DFT results

Q: What does r2SCAN give for AgSnSiGeTe4 (P2/m)?
A: The electronic DOS in a window of about ±0.4 eV centered on the Fermi energy is 0.377 states/eV per atom and the energy of mixing ΔE_mix (reference states: AgSnGe2Te4 and AgSnSi2Te4, both in space group P2/m) is 0.977 meV atom⁻¹.

Task: estimate the SG4 result for Ca substituting for Pd in TaPd (P4/nmm) (1 in 16).
Answer: electronic DOS in a window of about ±0.4 eV centered on the Fermi energy 0.727 states/eV per atom

Q: What does r²SCAN+SOC give for H_i[0] in Ba2CuGa3Ge4 (#115) (30-atom cell)?
A: The electronic DOS in a window of about ±0.4 eV centered on the Fermi energy is 0.271 states/eV per atom.

Task: estimate the PBEsol result for Sc10TaGe5 (#38) (middle pair).
Answer: electronic DOS in a window of about ±0.4 eV centered on the Fermi energy 0.837 states/eV per atom

Q: What does r2SCAN give for Ir_Co in Ru3CoRh2Al6 (#65) (1 in 4)?
A: The electronic DOS in a window of about ±0.4 eV centered on the Fermi energy is 0.429 states/eV per atom.

Task: estimate the HSE06 result for Co_Fe (site 1 of 2) in YbFe2 (#194) (12.5% Co).
Answer: electronic DOS in a window of about ±0.4 eV centered on the Fermi energy 0.678 states/eV per atom, spin polarization P close to the Fermi level -65.87 %, total spin moment per cell 18.8 μ_B and maximum local spin moment 2.891 μ_B

Task: estimate the OFR2 result for Pb_Pt in Pt2Si3 (#194) (6.25% Pb).
Answer: electronic DOS in a window of about ±0.4 eV centered on the Fermi energy 0.278 states/eV per atom

Q: What does HSE06 give for Hf2TaNbCr2N6 (C2)?
A: The electronic DOS in a window of about ±0.4 eV centered on the Fermi energy is 0.193 states/eV per atom, the spin polarization P close to the Fermi level is 38.15 % and the maximum local spin moment is 3.131 μ_B.

Task: estimate the optB88-vdW result for CaCuPtGe2 (#119).
Answer: electronic DOS in a window of about ±0.4 eV centered on the Fermi energy 0.444 states/eV per atom

Task: estimate the r2SCAN result for Rh_Mg[0] (next to 3 Ag, 4 Au, 6 Mg and 1 Rh) in Mg4RhAu2Ag (#166) (32-atom cell).
Answer: electronic DOS in a window of about ±0.4 eV centered on the Fermi energy 0.373 states/eV per atom

Task: estimate the HSE12s+SOC result for V_Sc[0] in Sc2ZrGaN (#123) (30-atom cell).
Answer: electronic DOS in a window of about ±0.4 eV centered on the Fermi energy 0.401 states/eV per atom

Q: What does BEEF-vdW give for a neutral Mg-on-Ta antisite in Mg5Ta3N8 (R-3m) (32-atom cell)?
A: The electronic DOS in a window of about ±0.4 eV centered on the Fermi energy is 0.192 states/eV per atom.

Q: What does r²SCAN+SOC give for Ti2Ga5 (#127)?
A: The electronic DOS in a window of about ±0.4 eV centered on the Fermi energy is 0.511 states/eV per atom.

Task: estimate the r2SCAN result for Li_Mo in TaMoN (#129) (12.5% Li).
Answer: electronic DOS in a window of about ±0.4 eV centered on the Fermi energy 0.332 states/eV per atom

Q: What does HSEsol give for Zn_Al (next to 6 Al, 3 Cu and 3 W) in WMoCu2Al8 (#149) (1 in 24)?
A: The electronic DOS in a window of about ±0.4 eV centered on the Fermi energy is 0.393 states/eV per atom.

Q: What does PBEsol give for Au4Cu3Zn (#12)?
A: The electronic DOS in a window of about ±0.4 eV centered on the Fermi energy is 0.305 states/eV per atom.